We ran PBE on lanthanum rhodate [No. 167] and found that its ρ_calc is 7.624 g/cm3, its mean nearest-neighbor separation is 2.124 Å, its cell length a is 5.795 Å, its lattice constant c is 13.02 Å and its avg. NN distance at the Rh site (6 neighbors) is 2.067 Å. Experimentally, LaRhO3 (perovskite, Pnma) has a density of 7.866 g/cm³ (from unit-cell volume).